Calculated properties

r2SCAN gives Cu1 In3 Rh4 (P4/mmm) an electrons per atom (filled shells, In 5p) of 2.0 and a band centre from the Fermi level (filled shells, In 5p) of -3.81 eV. r2SCAN predicts that Ca2Pd4Ga3Ge (P-4m2) has an electrons per atom (filled shells, Ge 4s) of 1.5, a band centre from the Fermi level (filled shells, Ge 4s) of -8.75 eV, an electrons per atom (filled shells, Ge 4p) of 3.0 and a band centre from the Fermi level (filled shells, Ge 4p) of -3.22 eV. r2SCAN predicts that As1 Cr4 Ge1 N2 (P$\bar{6}$m2) has an electrons per atom (filled shells, As 4s) of 1.6, a band centre from the Fermi level (filled shells, As 4s) of -12.08 eV, an electrons per atom (filled shells, As 4p) of 3.6, a band centre from the Fermi level (filled shells, As 4p) of -4.10 eV, an electrons per atom (filled shells, N 2p) of 4.2 and a band centre from the Fermi level (filled shells, N 2p) of -5.94 eV. r2SCAN gives Al1 Ba1 La1 (Cmcm) an electrons per atom (filled shells, Ba 5p) of 6.0, a band centre from the Fermi level (filled shells, Ba 5p) of -14.64 eV, an electrons per atom (filled shells, La 5d) of 2.3, a band centre from the Fermi level (filled shells, La 5d) of -1.12 eV, an electrons per atom (filled shells, La 4f) of 0.1 and a band centre from the Fermi level (filled shells, La 4f) of -0.84 eV. r2SCAN predicts that Al8 La3 Pd3 (Immm) has an electrons per atom (filled shells, Al 3p) of 2.1 and a band centre from the Fermi level (filled shells, Al 3p) of -2.79 eV. r2SCAN predicts that CoRhPt2 (Cmmm) has an electrons per atom (filled shells, Co 3d) of 7.6, a band centre from the Fermi level (filled shells, Co 3d) of -2.76 eV, an electrons per atom (filled shells, Rh 4d) of 8.2, a band centre from the Fermi level (filled shells, Rh 4d) of -2.91 eV, an electrons per atom (filled shells, Pt 5d) of 8.9 and a band centre from the Fermi level (filled shells, Pt 5d) of -3.83 eV. r2SCAN+rVV10 gives Sr2CeNpAs4 (P2/m) an electrons per atom (filled shells, Ce 5d) of 2.2, an electrons per atom (filled shells, Ce 4f) of 1.0, a band centre from the valence band top (filled shells, Ce 4f) of -0.61 eV, an electrons per atom (filled shells, Np 6d) of 2.4, an electrons per atom (filled shells, Np 5f) of 3.9 and a band centre from the valence band top (filled shells, Np 5f) of -0.90 eV. r2SCAN predicts that laurionite-type Ba(OH)Cl has an electrons per atom (filled shells, Ba 5p) of 5.9, a band centre from the valence band top (filled shells, Ba 5p) of -10.21 eV, an electrons per atom (filled shells, O 2p) of 5.3, a band centre from the valence band top (filled shells, O 2p) of -1.37 eV, an electrons per atom (filled shells, H 1s) of 0.3 and a band centre from the valence band top (filled shells, H 1s) of -4.30 eV. r2SCAN gives Ca3 Ga1 In1 (Cmcm) an electrons per atom (filled shells, In 5s) of 1.6, a band centre from the Fermi level (filled shells, In 5s) of -5.35 eV, an electrons per atom (filled shells, In 5p) of 3.0, a band centre from the Fermi level (filled shells, In 5p) of -1.49 eV, an electrons per atom (filled shells, Ga 4s) of 1.7 and a band centre from the Fermi level (filled shells, Ga 4s) of -5.78 eV. r2SCAN predicts that Ni4 Sn1 Y1 (F$\bar{4}$3m) has an electrons per atom (filled shells, Sn 5p) of 2.9 and a band centre from the Fermi level (filled shells, Sn 5p) of -3.96 eV. r2SCAN predicts that Ba6Ag16N (Im-3m) has an electrons per atom (filled shells, Ba 5p) of 6.0, a band centre from the Fermi level (filled shells, Ba 5p) of -14.14 eV, an electrons per atom (filled shells, Ag 4d) of 9.9, a band centre from the Fermi level (filled shells, Ag 4d) of -5.02 eV, an electrons per atom (filled shells, N 2p) of 4.7 and a band centre from the Fermi level (filled shells, N 2p) of -1.99 eV. r2SCAN gives La4 Pd3 Zn1 (Pmm2) an electrons per atom (filled shells, Zn 3d) of 9.9 and a band centre from the Fermi level (filled shells, Zn 3d) of -7.31 eV. r2SCAN predicts that La5Rh2In2 (Cmce) has an electrons per atom (filled shells, In 5s) of 1.3, a band centre from the Fermi level (filled shells, In 5s) of -5.25 eV, an electrons per atom (filled shells, In 5p) of 2.0 and a band centre from the Fermi level (filled shells, In 5p) of -1.20 eV. r2SCAN+rVV10 predicts that Rb2CaCdSb2 (Ibam) has an electrons per atom (filled shells, Sb 5p) of 4.8 and a band centre from the valence band top (filled shells, Sb 5p) of -0.98 eV. r2SCAN predicts that Hf1 La1 Rh2 (Cmcm) has an electrons per atom (filled shells, La 5d) of 2.2, a band centre from the Fermi level (filled shells, La 5d) of -2.11 eV, an electrons per atom (filled shells, La 4f) of 0.2, a band centre from the Fermi level (filled shells, La 4f) of -1.95 eV, an electrons per atom (filled shells, Hf 5d) of 2.7 and a band centre from the Fermi level (filled shells, Hf 5d) of -3.03 eV. r2SCAN predicts that As1 O5 V1 (Cc) has an electrons per atom (filled shells, V 3d) of 2.9, a band centre from the valence band top (filled shells, V 3d) of -3.35 eV, an electrons per atom (filled shells, As 4s) of 0.5, a band centre from the valence band top (filled shells, As 4s) of -8.55 eV, an electrons per atom (filled shells, As 4p) of 1.1 and a band centre from the valence band top (filled shells, As 4p) of -4.75 eV.